Calculated properties

Pb$_3$HfZr$_2$O$_9$ (lead hafnium zirconium oxide) [P3m1, #156] | LAK | electron band mass 0.38 m_0
Y$_3$Ti$_3$Al$_2$C$_2$ (yttrium titanium aluminum carbide) [P4mm, #99] | PBE | computed E$_g$ 0.00 eV